DFT results

- amorphous mixed oxide of indium, gallium and zinc in the atomic proportions 2:3:1, H atom (neighbours In at 1.92 Å (which has 5 O), In at 1.92 Å (5 O); nearest O at 2.51 and 2.60 Å) at interstitial H (charge -1; as H on metal; nearest metals In at 1.9 Å, In at 1.9 Å, In at 2.8 Å, Ga at 3.0 Å and Ga at 3.1 Å): HSE06 on r2SCAN geometries (remark: such values missed their lab check, which had only other elements; a learned potential made the glass; usually not the lowest form at this charge; includes a lasting rearrangement of the glass) ²H quadrupole coupling constant C_Q 0.064 MHz, electric-field-gradient (EFG) asymmetry η 0.11
- amorphous Ga-Zn oxide (Ga:Zn = 1:5), H atom (of a hydroxyl; nearest O at 1.003 and 1.69 Å; its O has Zn at 1.92 Å (which has 4 O), Zn at 2.08 Å (5 O), Zn at 2.09 Å (4 O)) at interstitial H (charge +1; as a hydroxyl; nearest metals Zn at 2.5 Å, Zn at 2.6 Å, Zn at 2.6 Å, Zn at 2.7 Å and Zn at 2.7 Å): r²SCAN (remark: such values missed their lab check, which had only other elements; a learned potential made the glass; includes a lasting rearrangement of the glass) ²H quadrupole coupling constant C_Q 0.187 MHz, electric-field-gradient (EFG) asymmetry η 0.03
- InGaZnO4 quenched into the amorphous state at 270 K ps⁻¹, H atom (of a hydroxyl; nearest O at 0.984 and 2.70 Å; its O has Zn at 2.04 Å (which has 5 O), Zn at 2.06 Å (4 O), In at 2.21 Å (5 O); H at 1.61 Å) at two interstitial H from a split H2 (charge 0; as one H on metal and a hydroxyl; the metals nearest to either H are Zn at 1.7 Å, In at 2.1 Å, Zn at 2.5 Å, Zn at 2.5 Å and In at 2.7 Å): LAK on r2SCAN geometries (remark: such values missed their lab check, which had only other elements; a learned potential made the glass) ²H quadrupole coupling constant C_Q 0.241 MHz, electric-field-gradient (EFG) asymmetry η 0.04
- amorphous mixed oxide of indium, gallium and zinc in the atomic proportions 3:2:1, H atom (neighbours Zn at 1.69 Å (which has 5 O), Ga at 1.77 Å (4 O); nearest O at 2.34 and 2.58 Å) at an O vacancy holding one H (charge -1; as H on metal; the missing O was bonded to 1 In, 2 Ga and 1 Zn; nearest metals Ga at 1.8 Å, In at 1.9 Å, Ga at 2.3 Å, Zn at 2.3 Å and Ga at 3.5 Å): r²SCAN (remark: such values missed their lab check, which had only other elements; a learned potential made the glass; metals trap two of the electrons, and in HSE06 such forms are almost never as stable as charge +1) ²H quadrupole coupling constant C_Q 0.065 MHz, electric-field-gradient (EFG) asymmetry η 0.17
- amorphous In-Ga mixed oxide with a molar In-to-Ga ratio of 2:1, H atom (neighbours Ga at 1.55 Å (which has 4 O); nearest O at 2.56 and 2.61 Å) at an O vacancy holding one H (charge -1; as H on metal; the missing O was bonded to 1 In and 2 Ga; nearest metals Ga at 1.7 Å, Ga at 1.9 Å, In at 1.9 Å, In at 3.2 Å and In at 3.3 Å): r²SCAN (remark: such values missed their lab check, which had only other elements; a learned potential made the glass; it may ionize in a larger cell; metals trap two of the electrons, and in HSE06 such forms are almost never as stable as charge +1) ²H quadrupole coupling constant C_Q 0.075 MHz, electric-field-gradient (EFG) asymmetry η 0.08
- amorphous mixed oxide of indium, gallium and zinc in the atomic proportions 3:1:2, H atom (of a hydroxyl; nearest O at 0.976 and 1.97 Å; its O has Zn at 2.08 Å (which has 5 O), In at 2.16 Å (6 O)) at interstitial H (charge +1; as a hydroxyl; nearest metals In at 2.4 Å, In at 2.4 Å, Ga at 2.4 Å, Zn at 2.6 Å and Zn at 3.2 Å): HSE06 on r2SCAN geometries (remark: such values missed their lab check, which had only other elements; a learned potential made the glass) ²H quadrupole coupling constant C_Q 0.260 MHz, electric-field-gradient (EFG) asymmetry η 0.06
- amorphous In-Ga mixed oxide with a molar In-to-Ga ratio of 1:2, H atom (of a hydroxyl; nearest O at 1.000 and 1.64 Å; its O has Ga at 1.96 Å (which has 5 O), In at 2.17 Å (6 O), In at 2.64 Å (7 O)) at an O vacancy holding two H (charge +2; as one H on metal and a hydroxyl; the missing O was bonded to 1 In and 2 Ga; nearest metals Ga at 1.9 Å, In at 2.2 Å, Ga at 2.5 Å, Ga at 2.8 Å and Ga at 3.6 Å): r²SCAN (remark: such values missed their lab check, which had only other elements; a learned potential made the glass) ²H quadrupole coupling constant C_Q 0.189 MHz, electric-field-gradient (EFG) asymmetry η 0.12
- amorphous mixed oxide of indium, gallium and zinc in the atomic proportions 4:1:1, H atom (neighbours Ga at 1.55 Å (which has 4 O); nearest O at 2.47 and 2.57 Å) at interstitial H (charge -1; as H on metal; nearest metals Ga at 1.6 Å, In at 2.8 Å, In at 3.1 Å, In at 3.3 Å and Ga at 3.3 Å): LAK on r2SCAN geometries (remark: such values missed their lab check, which had only other elements; a learned potential made the glass; usually not the lowest form at this charge) ²H quadrupole coupling constant C_Q 0.083 MHz, electric-field-gradient (EFG) asymmetry η 0.04
- amorphous mixed oxide of indium, gallium and zinc in the atomic proportions 1:4:1, H atom (of a hydroxyl; nearest O at 0.973 and 1.93 Å; its O has Ga at 1.92 Å (which has 5 O), Ga at 1.92 Å (5 O)) at an O vacancy holding two H (charge +2; as one H on metal and a hydroxyl; the missing O was bonded to 2 Ga and 1 Zn; nearest metals Ga at 1.8 Å, Ga at 1.9 Å, Zn at 2.6 Å, Ga at 2.9 Å and Ga at 3.7 Å): HSE06 on r2SCAN geometries (remark: such values missed their lab check, which had only other elements; a learned potential made the glass) ²H quadrupole coupling constant C_Q 0.263 MHz, electric-field-gradient (EFG) asymmetry η 0.07
- amorphous In-Zn mixed oxide with a molar In-to-Zn ratio of 1:1, H atom (neighbours In at 1.91 Å (which has 5 O), In at 1.99 Å (5 O); nearest O at 2.70 and 2.75 Å) at an O vacancy holding two H (charge +2; as one H on metal and a hydroxyl; the missing O was bonded to 3 In; nearest metals In at 1.9 Å, In at 2.3 Å, In at 2.7 Å, Zn at 3.3 Å and Zn at 3.4 Å): LAK on r2SCAN geometries (remark: such values missed their lab check, which had only other elements; a learned potential made the glass; includes a lasting rearrangement of the glass) ²H quadrupole coupling constant C_Q 0.062 MHz, electric-field-gradient (EFG) asymmetry η 0.06
- amorphous In-Ga mixed oxide with a molar In-to-Ga ratio of 1:5, H atom (neighbours Ga at 1.60 Å (which has 4 O), Ga at 1.94 Å (4 O); nearest O at 2.30 and 2.37 Å) at an O vacancy with one H 4.1 Å away (charge +1; as H on metal; the missing O was bonded to 3 Ga; the metals nearest to the vacant site are Ga at 2.2 Å, Ga at 2.6 Å, Ga at 2.9 Å, Ga at 3.1 Å and Ga at 3.1 Å): HSE06 on r2SCAN geometries (remark: such values missed their lab check, which had only other elements; a learned potential made the glass) ²H quadrupole coupling constant C_Q 0.060 MHz, electric-field-gradient (EFG) asymmetry η 0.68
- amorphous In-Ga oxide (In:Ga = 1:1), H atom (neighbours In at 1.68 Å (which has 3 O); nearest O at 2.53 and 2.63 Å) at interstitial H (charge -1; as H on metal; nearest metals In at 1.7 Å, Ga at 2.7 Å, In at 2.8 Å, Ga at 2.8 Å and Ga at 3.4 Å): HSE06 on r2SCAN geometries (remark: such values missed their lab check, which had only other elements; a learned potential made the glass; usually not the lowest form at this charge) ²H quadrupole coupling constant C_Q 0.077 MHz, electric-field-gradient (EFG) asymmetry η 0.01
- amorphous Ga-Zn oxide (Ga:Zn = 5:1), H atom (neighbours Ga at 1.55 Å (which has 3 O), Ga at 2.13 Å (3 O); nearest O at 2.69 and 2.76 Å) at an O vacancy holding one H (charge -1; as H on metal; the missing O was bonded to 3 Ga; nearest metals Ga at 1.6 Å, Ga at 2.1 Å, Ga at 2.2 Å, Zn at 3.2 Å and Ga at 3.6 Å): r²SCAN (remark: such values missed their lab check, which had only other elements; a learned potential made the glass; metals trap two of the electrons) ²H quadrupole coupling constant C_Q 0.084 MHz, electric-field-gradient (EFG) asymmetry η 0.10
- amorphous Ga-Zn mixed oxide with a molar Ga-to-Zn ratio of 1:2, H atom (neighbours Ga at 1.62 Å (which has 3 O), Zn at 1.97 Å (3 O); nearest O at 2.73 and 2.78 Å) at an O vacancy holding two H (charge 0; as two H on metals; the missing O was bonded to 1 Ga and 3 Zn; nearest metals Ga at 1.8 Å, Zn at 2.1 Å, Zn at 2.2 Å, Zn at 3.1 Å and Zn at 3.2 Å): HSE06 on r2SCAN geometries (remark: such values missed their lab check, which had only other elements; a learned potential made the glass; includes a lasting rearrangement of the glass) ²H quadrupole coupling constant C_Q 0.070 MHz, electric-field-gradient (EFG) asymmetry η 0.19
- amorphous Ga-Zn mixed oxide with a molar Ga-to-Zn ratio of 1:1, H atom (neighbours Zn at 1.64 Å (which has 3 O), Zn at 1.66 Å (3 O); nearest O at 2.47 and 2.57 Å) at an O vacancy with one H 4.0 Å away (charge -1; as H on metal; the missing O was bonded to 2 Ga and 2 Zn; the metals nearest to the vacant site are Ga at 1.3 Å, Zn at 1.8 Å, Zn at 2.1 Å, Zn at 3.2 Å and Zn at 3.4 Å): LAK on r2SCAN geometries (remark: such values missed their lab check, which had only other elements; a learned potential made the glass; metals trap two of the electrons) ²H quadrupole coupling constant C_Q 0.074 MHz, electric-field-gradient (EFG) asymmetry η 0.37
- amorphous In-Zn mixed oxide with a molar In-to-Zn ratio of 2:1, H atom (of a hydroxyl; nearest O at 0.994 and 1.71 Å; its O has In at 2.11 Å (which has 5 O), In at 2.28 Å (6 O)) at interstitial H (charge +1; as a hydroxyl; nearest metals Zn at 2.5 Å, In at 2.6 Å, In at 2.6 Å, Zn at 2.7 Å and In at 2.8 Å): LAK on r2SCAN geometries (remark: such values missed their lab check, which had only other elements; a learned potential made the glass) ²H quadrupole coupling constant C_Q 0.202 MHz, electric-field-gradient (EFG) asymmetry η 0.06
- amorphous Ga-Zn mixed oxide with a molar Ga-to-Zn ratio of 2:1, H atom (neighbours Zn at 1.63 Å (which has 3 O), Ga at 1.79 Å (4 O); nearest O at 2.42 and 2.50 Å) at interstitial H (charge -1; as H on metal; nearest metals Zn at 1.6 Å, Ga at 1.8 Å, Ga at 2.9 Å, Zn at 3.1 Å and Zn at 3.2 Å): HSE06 on r2SCAN geometries (remark: such values missed their lab check, which had only other elements; a learned potential made the glass; usually not the lowest form at this charge) ²H quadrupole coupling constant C_Q 0.052 MHz, electric-field-gradient (EFG) asymmetry η 0.66
- amorphous In-Zn mixed oxide with a molar In-to-Zn ratio of 1:2, H atom (neighbours Zn at 1.69 Å (which has 3 O), In at 2.08 Å (5 O), Zn at 2.16 Å (4 O); nearest O at 2.63 and 2.84 Å) at an O vacancy holding one H (charge +1; as H on metal; the missing O was bonded to 2 In and 2 Zn; nearest metals Zn at 2.0 Å, In at 2.1 Å, Zn at 2.1 Å, In at 2.5 Å and Zn at 2.9 Å): r²SCAN (remark: such values missed their lab check, which had only other elements; a learned potential made the glass) ²H quadrupole coupling constant C_Q 0.041 MHz, electric-field-gradient (EFG) asymmetry η 0.31
- amorphous In-Zn mixed oxide with a molar In-to-Zn ratio of 1:5, H atom (of a hydroxyl; nearest O at 0.988 and 2.84 Å; its O has Zn at 2.01 Å (which has 4 O), Zn at 2.09 Å (4 O), In at 2.24 Å (5 O); H at 1.50 Å) at two interstitial H from a split H2 (charge 0; as one H on metal and a hydroxyl; the metals nearest to either H are Zn at 1.6 Å, Zn at 2.4 Å, Zn at 2.5 Å, In at 2.6 Å and In at 2.7 Å): HSE06 on r2SCAN geometries (remark: such values missed their lab check, which had only other elements; a learned potential made the glass; includes a lasting rearrangement of the glass) ²H quadrupole coupling constant C_Q 0.231 MHz, electric-field-gradient (EFG) asymmetry η 0.01
- amorphous Ga2O3 (a-Ga2O3), H atom (of a hydroxyl; nearest O at 0.976 and 1.94 Å; its O has Ga at 1.91 Å (which has 4 O), Ga at 2.05 Å (6 O), Ga at 2.30 Å (6 O)) at interstitial H (charge +1; as a hydroxyl; nearest metals Ga at 2.3 Å, Ga at 2.4 Å, Ga at 2.7 Å, Ga at 2.7 Å and Ga at 3.0 Å): HSE06 on r2SCAN geometries (remark: such values missed their lab check, which had only other elements; a learned potential made the glass) ²H quadrupole coupling constant C_Q 0.263 MHz, electric-field-gradient (EFG) asymmetry η 0.06
- amorphous In2O3, H atom (neighbours In at 1.87 Å (which has 5 O); nearest O at 2.53 and 2.64 Å) at an O vacancy with one H 2.6 Å away (charge -1; as H on metal; the missing O was bonded to 4 In; the metals nearest to the vacant site are In at 1.8 Å, In at 2.1 Å, In at 2.3 Å, In at 3.0 Å and In at 3.9 Å): LAK on r2SCAN geometries (remark: such values missed their lab check, which had only other elements; a learned potential made the glass; it may ionize in a larger cell; metals trap two of the electrons, and in HSE06 such forms are almost never as stable as charge +1) ²H quadrupole coupling constant C_Q 0.040 MHz, electric-field-gradient (EFG) asymmetry η 0.20
- amorphous In-Ga-Zn oxide (In:Ga:Zn = 3:1:1), H atom (of a hydroxyl; nearest O at 1.013 and 1.58 Å; its O has Zn at 2.01 Å (which has 4 O), In at 2.12 Å (4 O), Zn at 2.18 Å (5 O)) at interstitial H (charge -1; as a hydroxyl; nearest metals In at 2.3 Å, Zn at 2.3 Å, Zn at 2.6 Å, In at 2.7 Å and In at 2.8 Å): HSE06 on r2SCAN geometries (remark: such values missed their lab check, which had only other elements; a learned potential made the glass; it may ionize in a larger cell; metals trap two of the electrons, and in HSE06 such forms are almost never as stable as charge +1) ²H quadrupole coupling constant C_Q 0.165 MHz, electric-field-gradient (EFG) asymmetry η 0.08
- amorphous mixed oxide of indium, gallium and zinc in the atomic proportions 10:1:1, H atom (neighbours In at 1.95 Å (which has 4 O), In at 2.02 Å (4 O); nearest O at 2.72 and 2.80 Å) at an O vacancy holding one H (charge +1; as H on metal; the missing O was bonded to 4 In; nearest metals In at 2.1 Å, In at 2.1 Å, In at 2.5 Å, In at 2.9 Å and Zn at 3.7 Å): HSE06 on r2SCAN geometries (remark: such values missed their lab check, which had only other elements; a learned potential made the glass) ²H quadrupole coupling constant C_Q 0.041 MHz, electric-field-gradient (EFG) asymmetry η 0.56
- amorphous mixed oxide of indium, gallium and zinc in the atomic proportions 1:2:1, H atom (neighbours Ga at 1.60 Å (which has 3 O), Zn at 1.66 Å (3 O); nearest O at 2.47 and 2.75 Å; H at 2.23 Å) at an O vacancy holding two H (charge 0; as two H on metals; the missing O was bonded to 2 Ga and 1 Zn; nearest metals Zn at 1.7 Å, Ga at 1.9 Å, Ga at 2.1 Å, Ga at 3.1 Å and Zn at 3.3 Å): LAK on r2SCAN geometries (remark: such values missed their lab check, which had only other elements; a learned potential made the glass) ²H quadrupole coupling constant C_Q 0.103 MHz, electric-field-gradient (EFG) asymmetry η 0.17